First-principles data

Crystal & Symmetry & System & Method & Remark & Result & experiment \\
\hline
trigonal Ta4Ti3Ca5N12 & No. 164 & - & r²SCAN & - & D_calc 7.45 g/cm^3; crystal binding energy relative to isolated atoms 6.28 eV/atom; total density of states (TDOS) at EF 0.298 per eV per atom & - \\
hexagonal Tc2Cr3C4 & No. 194 & - & r²SCAN & - & bulk modulus K 354 GPa & - \\
orthorhombic BiTlS4 & No. 54 & temperature: 900, bands: hse06, carriers: electrons, doping: 19 & derived from AMSET without the carriers' screening of phonons (r2SCAN's bands fitted to HSE06's, with spin-orbit coupling), and from the phonons' Boltzmann equation (r2SCAN+rVV10) & - & maximum n-type thermoelectric figure of merit at 900 K (κL scaled from 300 K) 1.26 & - \\
orthorhombic CuKO2 & No. 63 & (100)-oriented surface & r2SCAN+U & - & surface energy γ 0.3 J/m² & - \\
rhombohedral AlGa3O6 & No. 148 & - & r²SCAN & - & maximum directional lattice thermal conductivity at 300 K from the Boltzmann transport equation with r2SCAN 14.64 W/m·K & - \\
tetragonal GaSbO4 & No. 109 & - & r²SCAN & - & D_calc 6.58 g/cm^3; energy above the lowest-energy combination of other phases -102 meV atom⁻¹; crystal binding energy relative to isolated atoms 4.59 eV/atom & GaSbO4 (rutile, P42/mnm): density 6.54 g/cm³ \\
monoclinic TiLa2BaO6 & No. 7 & - & HSE06 & - & calculated lowest direct bandgap 4.83 eV & - \\
α-BeBr2 & - & - & HSE06+D3 & - & net spin moment 0.0 μ_B/atom & - \\
orthorhombic Ru3ZrSc2 & No. 65 & - & r2SCAN, with independent particles & - & optical constant k of the film at 365 nm 2.55; Re(ñ) of the film at 365 nm 3.79 & - \\
LaAlTeO6 & P312 & - & r2SCAN, Reuss's bound at 300 K & - & r2SCAN Reuss-averaged bulk modulus at 300 K 143.8 GPa & - \\
orthorhombic InBiO3 & No. 33 & - & r²SCAN & - & formation energy per atom -1.5 eV/atom & - \\
monoclinic CdNaBS3 & No. 9 & - & r²SCAN & - & D_calc 3.23 g/cm^3; energy above the lowest-energy combination of other phases 35 meV atom⁻¹; crystal binding energy relative to isolated atoms 3.70 eV/atom & - \\
monoclinic BiNa2SbSe4 & No. 11 & (10-1)-oriented surface & r²SCAN & - & surface energy γ 0.3 J/m² & - \\
hexagonal ScS & No. 187 & (10-10)-oriented surface & r²SCAN & - & surface energy γ 0.9 J/m² & - \\
LiLuF4 & I41/a & - & r²SCAN & - & calculated band-gap energy 8.0 eV & band gap 10.4 eV (scheelite, single crystal) \\
Mo2AlSi3 & P3112 & - & r²SCAN & - & net spin moment 0.0 μ_B/atom & - \\
orthorhombic Bi2PdRh2Mg & No. 65 & (001)-oriented surface & r²SCAN & - & surface energy γ 0.6 J/m² & - \\
Be2TaN3 & Cc & - & at 0 K, r2SCAN & - & largest clamped electro-optic coefficient 1.53 pm/V; maximum clamped EO figure of merit n³r/εr (εr in the field direction) 0.74 pm/V; clamped (n³r)_max 20.8 pm/V & - \\
triclinic Cs3P3O2F16 & No. 2 & - & r2SCAN+rVV10 & - & shear modulus G 9 GPa; Young's modulus (Y) 24 GPa & - \\
TiV4GeB2 & I4/mcm & - & r²SCAN & - & formation energy per atom -0.6 eV/atom & - \\
tetragonal scheelite VBiO4 & - & - & r2SCAN+D4 & - & D_calc 7.12 g/cm^3; energy above the lowest-energy combination of other phases -69 meV atom⁻¹ & VBiO4 (pucherite, Pbcn): density 6.69 g/cm³ \\
orthorhombic Bi4Ba3 & No. 43 & temperature: 600, bands: hse06, doping: 20 & Boltzmann transport at a constant relaxation time (r2SCAN's bands fitted to HSE06's, with spin-orbit coupling) & - & thermopower at 600 K for electron doping of 10²⁰ cm⁻³ within the constant scattering time approximation -141 uV/K; electron m*_cond at n = 10²⁰ cm⁻³ and 600 K 0.52 m_e; n-type Fermi surface complexity factor Nv*K* at 10²⁰ cm⁻³ and 600 K 1.3; peak thermoelectric power factor (PF) for electrons at 600 K with a constant relaxation time of 10 fs 16.4 μW/(cm K²); doping-optimised n-type power factor along the most favourable axis at 600 K for a 10 fs scattering time 19.1 μW/(cm K²); n-type power factor anisotropy at 600 K (best-axis peak over worst-axis value at the same doping) 1.6 & - \\
YZr4C4O & I4/m & spin-orbit: if heavy & phonons alone in r2SCAN, at 300 K & - & intrinsic (phonon-limited) resistivity ρ at 300 K 20.94 uOhm cm; conduction-electron mean free path at 300 K calculated with r2SCAN plus any correction for spin-orbit interaction 11.3 nm & - \\
trigonal Tb8P2S7 & No. 162 & - & r²SCAN & - & transparency bandwidth above the lowest plasmon energy 0.64 eV; hyperbolic bandwidth 0.00 eV; chroma C* 36; CIELAB L* 34; CIELAB a* 24; b* value -27 & - \\
tetragonal Ni3ThDyP3O & No. 129 & - & r²SCAN & - & formation energy per atom -1.6 eV/atom & - \\
cubic Ir4Sc3Lu & No. 229 & - & r²SCAN & - & D_calc 13.11 g/cm^3; energy above the lowest-energy combination of other phases 20 meV atom⁻¹; crystal binding energy relative to isolated atoms 6.69 eV/atom; total density of states (TDOS) at EF 0.23 per eV per atom & - \\
rhombohedral As2Te2S & No. 166 & scheme: MBD, parts: layers & HSE06+TS (on r2SCAN+D4's structures) & - & HSE06+TS exfoliation energy 17.5 meV/Å² & - \\
Hg2WO4 & C2/c & - & HSE06 & - & formation energy per atom -1.3 eV/atom & Hg2WO4 (phase not stated): formation enthalpy -958 kJ/mol (298 K) \\
rhombohedral NbMg3N3F & No. 160 & - & r²SCAN & the magnetic order is undecided & maximum local moment m_max 0.28 μB; μ_0M_s 0.00 T; magnitude of the spin polarization at the Fermi level 0.00 %; ferromagnetic stabilization energy relative to the lowest competing magnetic order -4 meV per magnetic atom & - \\
tetragonal Pb2RbCs3Ge2 & No. 122 & - & r2SCAN+rVV10 & - & κph,a (300 K, r2SCAN BTE) 0.23 W/m·K; lattice thermal conductivity along the b axis at 300 K (BTE, r2SCAN) 0.23 W/m·K; phonon thermal conductivity along the c axis at 300 K from r2SCAN Boltzmann transport calculations 0.22 W/m·K; mean free path above which phonons carry half of the heat at 300 K (Boltzmann transport, r²SCAN) 15.8 nm; directionally averaged lattice thermal conductivity κl at 300 K for a monoisotopic composition (Peierls–Boltzmann equation, r2SCAN) 0.22 W/m·K; τ_4ph⁻¹/τ_tot⁻¹ for heat-carrying modes (r2SCAN-BTE, T = 300 K) 10.5 % & - \\
orthorhombic Cu3TeSe2 & No. 44 & - & GGA-PBEsol & - & bulk modulus K 72 GPa & - \\
Mg2ZnF6 & Cmmm & - & r²SCAN & - & shear modulus G 48 GPa; Young's modulus (Y) 126 GPa & - \\